Computed values

compound	symmetry	system	theory	remark	relaxation volume (charge +3, Fermi level at the valence band top) [Å³]	relaxation volume (charge +3, Fermi level at the conduction band bottom) [Å³]	slope of the formation energy with tensile biaxial strain in the (001) plane (charge +3, Fermi level at the valence band top) [meV/%]	slope of the formation energy with tensile strain under uniaxial stress along [100] (charge +3, Fermi level at the valence band top) [meV/%]
monoclinic HfO₂	#14	S incorporated on the O sublattice adjacent to H at an interstitial site, most stable geometry for each charge state	DD-r²SCAN	not checked against measurements	8.0	11.8	-219	10